crystal & space group & case & theory & remark & result \\
\hline
AlB$_5$P$_5$As & Pm & -1% strain applied along the [010] axis & rMS-RPBEl & - & density of states within about 0.4 eV of the Fermi level 0.069 states/eV per atom; energy relative to the unstrained cell 1.252 meV/atom; uniaxial stress, positive in tension -2.511 GPa \\
Sr$_4$AgAu$_3$Bi$_4$ & Cm & - & r²SCAN & - & density of states within about 0.4 eV of the Fermi level 0.072 states/eV per atom; energy of mixing from SrAuBi and SrAgBi in the P63mc structure 1.899 meV/atom \\
ordered Ta$_{0.5}$Nb$_{2.5}$Si & P-4m2 & - & HSE06 & - & density of states within about 0.4 eV of the Fermi level 0.704 states/eV per atom; shear modulus (Hill average) 94.21 GPa; Young's modulus (Hill average) 244.2 GPa; energy of mixing from Nb3Si and Ta3Si in the Pm-3n structure -10.52 meV/atom; Poisson's ratio (Hill average) 0.296; longitudinal speed of sound in a polycrystal 6.055 km/s \\
Sr$_3$Ca$_3$CoCu$_2$Al$_3$ & Cm & - & r²SCAN+rVV10 & - & density of states within about 0.4 eV of the Fermi level 0.844 states/eV per atom \\
ZrW$_5$N$_6$ & P-3m1 & - & MN15-L & - & density of states within about 0.4 eV of the Fermi level 0.523 states/eV per atom \\
Sc$_3$MnPb$_2$ & P-3m1 & - & HSE06 & - & density of states within about 0.4 eV of the Fermi level 0.522 states/eV per atom; spin polarisation near the Fermi level -46.68 %; highest zone-centre vibration of the computed cell 202.8 cm⁻¹; largest spin moment on one atom 4.448 μB \\
Ba$_3$GaO$_5$ & I4/mcm & - & PBEsol & - & density of states within about 0.4 eV of the Fermi level 1.027 states/eV per atom; shear modulus (Hill average) 33.37 GPa; Young's modulus (Hill average) 87.36 GPa; elastic constant C11 111.8 GPa; elastic constant C12 49.10 GPa; elastic constant C13 59.09 GPa \\
ordered Ta$_{0.75}$Nb$_{0.25}$W$_{1.5}$Mo$_{0.5}$ & Immm & - & PBEsol & - & density of states within about 0.4 eV of the Fermi level 0.477 states/eV per atom; shear modulus (Hill average) 120.9 GPa; Young's modulus (Hill average) 316.6 GPa; highest zone-centre vibration of the computed cell 260.1 cm⁻¹; energy of mixing from TaW2Mo and TaW2Nb in the Immm structure -6.403 meV/atom; Poisson's ratio (Hill average) 0.309 \\
YCuAg3Zn2 & Fmm2 & - & r²SCAN & - & density of states within about 0.4 eV of the Fermi level 0.414 states/eV per atom; highest zone-centre vibration of the computed cell 218.1 cm⁻¹; energy of mixing from YCu4Zn2 and YAg4Zn2 in the I4/mmm structure 17.39 meV/atom \\
MoRh$_6$Ga & P4/mmm & - & HSE06 & - & density of states within about 0.4 eV of the Fermi level 0.435 states/eV per atom \\
ordered Cd$_{0.5}$Zn$_{0.5}$Sc & P4/mmm & - & PBEsol & - & density of states within about 0.4 eV of the Fermi level 0.863 states/eV per atom; highest zone-centre vibration of the computed cell 226.3 cm⁻¹ \\
Zr$_4$PtAu & P4/mmm & - & SOGGA & - & density of states within about 0.4 eV of the Fermi level 0.658 states/eV per atom \\
ZrTiNbPd & Cmm2 & - & HSE06 & - & density of states within about 0.4 eV of the Fermi level 0.714 states/eV per atom \\
Ta$_2$TiCo$_9$ & P-3m1 & - & r²SCAN+SOC & - & density of states within about 0.4 eV of the Fermi level 0.896 states/eV per atom \\
TiMo3Si2C6 & P3m1 & -0.75% uniaxial strain along [0001] & r²SCAN+rVV10 & - & density of states within about 0.4 eV of the Fermi level 0.417 states/eV per atom \\
Sc$_2$NbSiO$_7$ & Cm & using the Sc$_2$NbVO$_7$ cell parameters & HSE06 & doubtful: a missing or small moment may come from starting with too little spin, or none & density of states within about 0.4 eV of the Fermi level 0.214 states/eV per atom \\
Ca3MgRh4N4 & I-42m & - & r²SCAN & - & density of states within about 0.4 eV of the Fermi level 0.412 states/eV per atom; energy of mixing from CaRhN and MgRhN in the P42/mmc structure 4.088 meV/atom \\
ordered ZnGaSnSb$_{2.5}$As$_{0.5}$ & C2 & - & r²SCAN+SOC & - & density of states within about 0.4 eV of the Fermi level 0.079 states/eV per atom \\
Sc$_2$CdGa & Immm & - & PBEsol & - & density of states within about 0.4 eV of the Fermi level 0.713 states/eV per atom \\
Cu$_3$SbTe$_2$S$_2$ & Cmm2 & - & r²SCAN & - & density of states within about 0.4 eV of the Fermi level 0.457 states/eV per atom; highest zone-centre vibration of the computed cell 269.3 cm⁻¹; energy of mixing from Cu3SbS4 and Cu3SbTe4 in the P-43m structure 45.65 meV/atom \\
ordered AlSb$_{0.25}$As$_{0.75}$ & Pm-3m & - & PBEsol & - & density of states within about 0.4 eV of the Fermi level 0.416 states/eV per atom; shear modulus (Hill average) 19.09 GPa; Young's modulus (Hill average) 53.11 GPa; highest zone-centre vibration of the computed cell 310.1 cm⁻¹; Poisson's ratio (Hill average) 0.391; longitudinal speed of sound in a polycrystal 4.689 km/s \\
Zr$_3$Ti$_6$CN$_2$ & C2/m & - & TM & - & density of states within about 0.4 eV of the Fermi level 0.710 states/eV per atom \\
Zr2VCrGe2 & Immm & - & TASK & - & density of states within about 0.4 eV of the Fermi level 0.734 states/eV per atom; spin polarisation near the Fermi level 30.39 %; largest spin moment on one atom 3.617 μB \\
NiAl$_2$ & Fm-3m & - & PBEsol & doubtful & density of states within about 0.4 eV of the Fermi level 0.387 states/eV per atom \\